With PBEsol, we obtain for CoGeNi2Si4 in Pmm2 a calculated energy gap of 0.0 eV.